Computed values

Q: What does r2SCAN meta-GGA give for an O atom (bonded to 4 In; 3.24 Å from the defect) at interstitial H (charge -1; as H on metal; nearest metals In at 1.8 Å, Zn at 2.1 Å, Ga at 2.7 Å, Zn at 3.1 Å and Ga at 3.5 Å) in amorphous 3:2:1 indium-gallium-zinc oxide (remark: not checked against measurements; a learned potential made the glass; usually not the lowest form at this charge; without the cell's charged background, about 0.2 eV higher per unit of positive charge; with the core hole its sign may differ)?
A: The initial-state ΔBE(O 1s) vs. the O mean in the defect-free film is -0.20 eV and the defect-induced initial-state shift in the O 1s binding energy of the same atom is -0.12 eV.

Task: estimate the HSE06 on r²SCAN+rVV10 geometries result for 2H-MoTe₂ (P63/mmc) substitutionally doped with tantalum to 5.4×10²⁰ cm⁻³ (4.17% of the molybdenum sites) (neutral dopants periodically arranged in the layered bulk, cell fixed to the undoped r2SCAN+rVV10 one, spin-orbit interaction omitted) (remark: this method missed its lab check; the sampled k-points may miss some valleys).
Answer: hole Drude effective mass 1.20 m_0 and unscreened plasma frequency 0.788 eV

Q: What does r2SCAN meta-GGA give for S migration by the interstitial mechanism in Ni2Si in Pnma (at the highest saddle for diffusion within the (001) plane, S next to 4 Ni and 2 Si, host Si displaced off the lattice sites)?
A: The lower vibrational energy ħω of S perpendicular to the migration path (host atoms fixed) is 57 meV and the vibrational quantum of S for the higher of two modes orthogonal to the reaction coordinate (rigid host) is 58 meV.

Q: What does ωB97M-V/SMD//B3LYP-D4 give for the hydrolysis of the Ge–O bond of Ge(OH)₃-OH in aqueous solution (associative pathway in pure water, 3 extra explicit H2O) (remark: this method missed its lab check; in ωB97M-V/SMD it lies below a neighboring minimum, so is no barrier from that side)?
A: The Gibbs free energy of TS2 (2 H transfers) relative to the separated reactants at 25 °C is 60.3 kJ mol⁻¹, the Gibbs energy ΔG of transition state 3 (involving 2 hydrogen transfers) at 25 °C referenced to the reactants at infinite separation is 60.9 kJ mol⁻¹ and the fourth transition-state free energy with respect to infinitely separated reactants (germanium–oxygen bond cleavage, 25 °C) is 31.9 kJ mol⁻¹.

Q: What does rev-vdW-DF2 give for the band of the symmetric C-H stretch of CH3 bonded to Si (3 modes per cell) at the reacting site after the step N-H* + SiMe3(NMe2) → N-SiMe3* + HNMe2 on (101̄0) face of GaN whose topmost Ga atoms each carry one NH₂ and whose topmost N atoms each carry one H (computational cell 1.0 nm² in area) (remark: not checked against measurements; the product may have lower forms)?
A: The infrared band strength per cell for out-of-plane polarisation is 4.7 km/mol.

Task: estimate the HSE06 on r²SCAN geometries result for an additional tungsten atom in the amorphous Si₄O₅N₂ matrix (net charge 0, mean of the cells) (remark: not checked against measurements; a learned potential made the glass; an electronic state is unsure).
Answer: diffusion barrier for 10 Å of travel starting at the global-minimum site 4.20 eV

Task: estimate the HSE06 on r²SCAN geometries result for an O atom (bonded to 3 In and 1 Ga; 2.74 Å from the defect) at an O vacancy (charge 0; the missing O was bonded to 2 In and 2 Ga; nearest metals Ga at 1.5 Å, In at 1.8 Å, In at 2.2 Å, Ga at 2.5 Å and Ga at 3.7 Å) in In-Ga-O in the amorphous phase (In:Ga at. ratio 1:2) (remark: such values missed their lab check; a learned potential made the glass).
Answer: ¹⁷O QCC (C_Q) 4.21 MHz

Task: estimate the B3LYP-D4/C-PCM result for the first transition state in the aqueous cleavage of the Ge-Ge bond of GeH2-Ge on an edge of a ten-atom cage cut from germanium and capped with H, as on a (100) face (a cluster model of germanium) by OH⁻ (3 further explicit waters, etchant at 1 mol/L, direct path with no adduct; at this point: Ge-O forms, Ge-Ge breaks and H transfer).
Answer: interatomic distance r(Ge-Ge) for the bond to the departing group 2.753 Å, absolute value of the imaginary frequency 52 1/cm, internuclear distance of the nascent Ge–O bond 2.059 Å and angle between the forming bond and the leaving-group bond 172 °

Task: estimate the r²SCAN+rVV10 on rescaled rev-vdW-DF2 geometries result for a single nickel solute atom on a substitutional site 4.6 Å below the (100) surface of molybdenum (remark: the same calculation in rev-vdW-DF2 missed its lab check on pure metals; run without spin, though it may be magnetic).
Answer: substitutional formation energy referenced to ferromagnetic solid Ni and to solid Mo 1.06 eV

Task: estimate the HSE06 on r²SCAN geometries result for an O atom (bonded to 3 In; 3.05 Å from the defect) at an O vacancy (charge 0; the missing O was bonded to 3 In; nearest metals In at 1.7 Å, In at 2.1 Å, In at 2.5 Å, In at 3.1 Å and In at 3.1 Å) in amorphous In-Ga-Zn oxide (In:Ga:Zn = 4:1:1) (remark: such values missed their lab check; a learned potential made the glass; it may ionize in a larger cell).
Answer: ¹⁷O QCC (C_Q) 4.71 MHz

Q: What does HSE06 on r²SCAN geometries give for an O atom (bonded to 1 In and 3 Zn; to 1 In and 4 Zn without the defect; 1.76 Å from the defect) at interstitial H (charge -1; as a hydroxyl; nearest metals Zn at 2.3 Å, Zn at 2.4 Å, Zn at 2.5 Å, Zn at 2.5 Å and Zn at 2.5 Å) in In-Zn-O in the amorphous phase (In:Zn at. ratio 1:3) (remark: such values missed their lab check; a learned potential made the glass; it may ionize in a larger cell; metals trap two of the electrons, and in HSE06 such forms are almost never as stable as charge +1)?
A: The ¹⁷O QCC (C_Q) is 3.35 MHz.

Task: estimate the r²SCAN+rVV10 result for Cl-substituted H/4H-SiC(0001̄) (one H atop each outermost C, 12.2 H per nm² replaced) (periodic surface cell, 0.98 nm² in area) (remark: a rebuilt layer, which a real surface needn't reach; on the hexagonally stacked one of this polytype's two terraces).
Answer: initial mean Bader charge of surface Si later bonded to 1 added Cl 2.91 e, ⟨q_Bader⟩ after modification, surface Si coordinated by 1 added Cl 2.92 e, mean Si–C back-bond length before modification, for back bonds that stay intact, surface Si bonded to 1 of the added Cl 1.873 Å and mean interatomic distance along intact Si–C back bonds in the modified surface, for surface Si binding 1 added Cl 1.885 Å

Task: estimate the rev-vdW-DF2 result for CH3CHC adsorbed on Al/Cu-terminated θ-CuAl2(101) (remark: this method missed its lab check).
Answer: formation energy (reference species: CH₄(g), H₂(g)) 3.21 eV

Task: estimate the ωB97M-V//ωB97X-D3(BJ) result for the gas-phase metathesis reaction V(N(CH₃)₂)4 + Si₂H₆ ⟶ VH(N(CH₃)₂)3 + CH₃N(CH₃)SiH₂SiH₃ (remark: not checked against measurements; the saddle lies below the separated products).
Answer: doublet TS enthalpy relative to isolated reactants (T = 298 K) 43.4 kJ mol⁻¹

Q: What does r2SCAN meta-GGA give for monoclinic (P21/c) HfO2 with Lu on 6.25% of the cation sites and compensating vacancies on 1.56% of the O sites (clamped to the polar phase's (001) plane at -2% biaxial strain, in its own lowest orientation, one quasi-random Hf30Lu2O63 cell) (remark: not checked against measurements)?
A: The relative energy (polar Pca2_1 film = 0) is -42.9 meV per formula unit.

Q: What does r²SCAN on HSE06 geometries give for Sc on Mg's site next to Sc on Mg's site in MgO in Fm-3m (charge +1, spin 1/2, about D2h symmetry, nucleus: Sc with 6 O at 2.11 to 2.17 Å, part of the defect and with the most spin, mean of 2 alike) (remark: transition-metal guests' couplings missed their lab check; the orbital term is left out, and may be large)?
A: The isotropic ⁴⁵Sc hyperfine coupling constant A_iso is -33.5 MHz and the axial anisotropic part b of the scandium-45 hyperfine tensor (A∥ = a + 2b) is -20.7 MHz.

Task: estimate the BEEF-vdW on rescaled rev-vdW-DF2 geometries result for outward diffusion of F at the Si-terminated ZrSi2(021) surface (axes c < a < b, 1.6 F atoms/nm², from its most stable site 2.58 to 5.16 Å deep to that up to 2.58 Å deep) (remark: not checked against measurements; the saddle leads to a state with a displaced host atom).
Answer: overall energy barrier without zero-point correction 0.34 eV

Task: estimate the HSE06-D3(BJ)//r²SCAN+rVV10 result for the reaction O-H* + O-Cu(acac)* → (O)2Cu* + Hacac (later ligand exchange; following O-H* + Cu(acac)2 → O-Cu(acac)* + Hacac; the grafted Cu is bonded to one O and one OH of the surface) on amorphous SiO₂ surface with an OH density of 4.1 nm⁻² (slab model with a 1.45 nm² lateral cell) (remark: not checked against measurements; may be largely strain; one patch of a glass that a learned potential made).
Answer: reaction energy to the separated products 1.84 eV, ΔE(ads. products), pre-desorption reaction energy 0.78 eV and desorption energy E_des (gaseous product) 1.06 eV

Task: estimate the r²SCAN + T-matrix and Boltzmann transport result for a Sr_Si center in β-Si₃N₄ in P6₃/m (charge state -2, off-site Sr (interstitial–vacancy-like), free-carrier scattering neglected, directionally averaged) (remark: this method missed its lab check on dopants that give free carriers; the defect's scattering is probably a little low; this method makes the pure crystal's conductivity far too high; a defect's relative effect may be much too large).
Answer: defect density required to reduce the lattice thermal conductivity by 10% at 300 K 2.2e+18 cm⁻³ and defect density required to reduce the lattice thermal conductivity by 50% at 300 K 3.2e+19 cm⁻³

Task: estimate the HSE06 hybrid DFT result for a Ni_Sc center in bixbyite Sc₂O₃ (at the 8a Wyckoff position with 6 O nearest neighbours, average distance 2.12 Å) (remark: less sure for a partly filled d or f shell; a charge may not be stable; the host's gap may be too narrow; this method missed its lab check).
Answer: (2−/1−) CTL above the VBM 5.52 eV and (2−/1−) CTL below the CBM 0.19 eV

Task: estimate the transition-state theory on PBEsol with r²SCAN+rVV10's prefactor result for a single hafnium atom on the (100) face of platinum (remark: the same calculation in r2SCAN+rVV10 missed its lab check on barriers).
Answer: single-path hopping rate in the most favourable direction at 25 °C 1.4e-15 s⁻¹, single-path hopping rate in the most favourable direction at 100 °C 4.1e-10 s⁻¹, single-path hopping rate in the most favourable direction at 250 °C 0.00071 s⁻¹ and single-path hopping rate in the most favourable direction at 400 °C 2.1 s⁻¹

Task: estimate the HSE06-D3//r²SCAN+rVV10 result for MoO2Cl2 adsorbed on bare Ge(111), with adatoms and rest atoms (2×2) (coverage 0.60 per nm², intact) (remark: the same calculation in r2SCAN+rVV10 missed its lab check; partly dissociated, with a bond stretched by over 18%; a bond of the surface opens).
Answer: adsorption energy (negative if bound) -2.02 eV

Q: What does ωB97M-V/SMD//B3LYP-D4 give for HF attack on the Si-O bond of the cluster Si(OH)₃-OC₂H₅ representing deposited SiO₂, aqueous phase (3 extra explicit H2O, [etchant] = 1 M, associative pathway) (remark: this method missed its lab check)?
A: The effective activation Gibbs energy at 25 °C (maximum rise above the lowest preceding minimum, reactants included) is 65.4 kJ mol⁻¹, the per-bond log10 TST rate (rate in s⁻¹) for 1 M etchant at T = 25 °C is 1.3 and the decimal logarithm of the second-order Eyring rate coefficient per bond in dm³ mol⁻¹ s⁻¹ at 25 °C and infinite dilution is 1.3.

Q: What does RPBE give for a Si dangling bond (backed by two Si and one Ge, a centre of the Pb family) near the interface of SiO2 on Si0.5Ge0.5(001) strained to Si (0.9 Å into the Si0.5Ge0.5 from interface 1, total charge 0, reaction: Si-H + H′2 → Si-H′ + HH′) (remark: one path at one site in one model; the same calculation in HSE06 missed its lab check)?
A: The energy of the reaction's starting structure, taking the isolated uncharged passivated site plus H₂ in vacuum as zero is 0.35 eV and the transition-state energy relative to the isolated neutral passivated site and gas-phase H₂ is 2.74 eV.

Q: What does HISS give for a Mo_Ga center in beta-Ga₂O₃ in C2/m (Ga site, CN = 6 (O), d_avg = 2.00 Å, M = 1 μB (q = +2), 2 μB (q = +1))?
A: The ΔQ in the one-dimensional configuration coordinate diagram (+2/+1) is 1.91 amu^½ Å and the peak atomic displacement for the +2/+1 charge-state pair is 0.14 Å.

Task: estimate the PBEsol on HSE06 geometries result for the (La_Al + V_O) complex in alpha-Al₂O₃ in R3̄c (charge +1, spin 1/2, about C1 symmetry, nucleus: O with 4 Al at 1.92 to 2.00 Å, 4.25 Å from the atom with the most spin).
Answer: isotropic hyperfine parameter a for ¹⁷O -18.4 MHz, ¹⁷O anisotropic HFCC A_aniso (A∥ = A_iso + 2A_aniso) -2.79 MHz, ¹⁷O quadrupolar coupling constant CQ 2.76 MHz and net spin within the atom's Voronoi cell 0.024 electrons

Q: What does binary-encounter-Bethe (BEB) theory on G0W0 levels//ωB97X-D3(BJ) give for gaseous TeH(NCO) (name: hydrido(isocyanato)tellurium) (remark: not checked against measurements)?
A: The electron-impact total ionization cross section (TICS) at 70 eV is 9.96 Å², the electron-impact total ionization cross section (TICS) at 100 eV is 9.64 Å², the electron-impact total ionization cross section (TICS) at 200 eV is 7.62 Å², the electron-impact total ionization cross section (TICS) at 500 eV is 4.47 Å² and the electron-impact total ionization cross section (TICS) at 1000 eV is 2.71 Å².

Q: What does DFT-LDA give for the layered Ruddlesden-Popper perovskite Sr₅Sn₄O₁₃ (Cmc2_1 (No. 36), relaxed to zero stress, a ≤ b along the ideal RP parent axes) (remark: this method missed its lab check)?
A: The lattice parameter a is 4.014 Å, the unit-cell dimension b is 4.014 Å, the c-axis lattice constant is 36.420 Å and the formula-unit volume is 293.36 Å^3.

Q: What does r²SCAN with HSE06 band edges give for a Cd_Mg center in sellaite (MgF₂) (remark: a further charge may be stable)?
A: The most positive thermodynamically stable charge state is 0.00 e and the lowest charge state that is stable is -2 e.

Task: estimate the r²SCAN ΔSCF on r²SCAN+rVV10 geometries result for an N atom (in C8H18N2W; bonded to C and W, and to Ga of the surface) of the adsorbed product of the step O-H* + O-W(NtBu)2(NMe2)* → (O)2W(NtBu)2* + HNMe2 (earlier: W(NtBu)2(NMe2)2 binds at O-H and loses NMe2 as HNMe2) on amorphous InGaZnO4 with 6.9 OH per nm² (coverage 0.86 per nm²) (remark: its lab check passed, but had no case like this; one small patch, and a learned potential made the glass; the surface is metastable, as it has a lower form; the product may have lower forms).
Answer: binding energy Eb of the nitrogen 1s level with respect to the vacuum level of the surface without adsorbates (calibrated to one measured line) 402.41 eV

Task: estimate the result of a mean-field microkinetic model on optB88-vdW//rev-vdW-DF2 (worse than guessing on published processes) for Ni(CH₂CHCH₂)₂ + NH₃ + H₂ thermal ALD of Ni on an Ni(111) substrate, reactants dosed in the order listed (doses: 10 Pa for 2 s then 100 Pa for 10 s then 100 Pa for 10 s, with 5 s purges) (remark: this model missed its lab check; the model has no sink for the precursor's carbon, so any that stays limits growth; self-limited growth).
Answer: net Ni loading per cycle at T = 200 °C 2.4 atoms/nm²

Task: estimate the HSE06 hybrid DFT result for Be on C's site next to a vacancy of C in C in Fd-3m (charge -1, spin 1/2, about Cs symmetry, nucleus: C with 3 C at 1.50 to 1.53 Å and 1 Be at 1.81 Å, 2.97 Å from the atom with the most spin, mean of 2 alike).
Answer: A_iso(¹³C) -22.5 MHz, axial component b of the carbon-13 hyperfine tensor (A∥ = a + 2b) -6.54 MHz, net spin within the atom's Voronoi cell -0.057 electrons, s-orbital spin population in the atom's PAW sphere -0.004 electrons and PAW-sphere p spin population of the atom -0.035 electrons